DFT results

* transition state in the aqueous cleavage of the Sn-O bond of Sn(OH)3-OSn(OH)3 (a cluster model of SnO2) by water, 1 further explicit water, in pure water, hydrolysis; at this point: Sn-O breaks: ωB97M-V/SMD//B3LYP-D4 Sn–O(leaving group) Wiberg bond index 0.05, IAO atomic charge at the Sn centre 2.02 e, intrinsic atomic orbital (IAO) charge of the departing oxygen -0.90 e
* second intermediate in the aqueous cleavage of the Sn-O bond of Sn(OH)3-OSi(OH)3 (a cluster model of a silicate of Sn) by H2O2 (keeping its O-O bond), 3 further explicit waters, etchant at 1 mol/L, a path on which the metal first binds the new group; at this point: with the bond whole and a new group other than water on the metal: ωB97M-V/SMD//B3LYP-D4 Sn–O(leaving group) Wiberg bond index 0.25, IAO atomic charge at the Sn centre 1.94 e, intrinsic atomic orbital (IAO) charge of the departing oxygen -0.87 e